Computed values

Within r2SCAN, tetragonal La2Rh4GeSi3 (P-4m2, no. 115) is found to have an interband ε2 (0.5 eV) of 49, an interband ε2 (0.75 eV) of 51, an interband ε2 (1 eV) of 49, an interband ε2 (1.25 eV) of 30, an interband ε2 (1.5 eV) of 16 and an interband ε2 (2 eV) of 12.
La2Pd2Ag3 (C2/m) was studied in r2SCAN, where its interband ε2 (0.5 eV) equals 52, its interband ε2 (0.75 eV) equals 37, its interband ε2 (1 eV) equals 27, its interband ε2 (1.25 eV) equals 22, its interband ε2 (1.5 eV) equals 20 and its interband ε2 (2 eV) equals 13.
tetragonal La2Pt6GaB (I4mm, no. 107) was studied in r2SCAN, where its interband ε2 (3 eV) equals 15 and its interband ε2 (5 eV) equals 6.8.
monoclinic SrLaI4 (C2/c, no. 15) was studied in r2SCAN+rVV10, where its interband ε2 (3 eV) equals 0.22 and its interband ε2 (5 eV) equals 5.2.
Within r2SCAN, hexagonal HfPdSn (P63mc, no. 186) is found to have an interband ε2 (3 eV) of 17 and an interband ε2 (5 eV) of 11.
Within r2SCAN, orthorhombic Pr3Ni4Ge4 (Immm, no. 71) is found to have an interband ε2 (0.5 eV) of 78, an interband ε2 (0.75 eV) of 54, an interband ε2 (1 eV) of 34, an interband ε2 (1.25 eV) of 27, an interband ε2 (1.5 eV) of 21 and an interband ε2 (2 eV) of 13.
triclinic Ag3Au4Sn2 (P-1, no. 2) was studied in r2SCAN, where its interband ε2 (0.5 eV) equals 72, its interband ε2 (0.75 eV) equals 75, its interband ε2 (1 eV) equals 64, its interband ε2 (1.25 eV) equals 44, its interband ε2 (1.5 eV) equals 29 and its interband ε2 (2 eV) equals 17.
cubic TaCrMnGa (F-43m, no. 216) was studied in r2SCAN, where its interband ε2 (3 eV) equals 26 and its interband ε2 (5 eV) equals 10.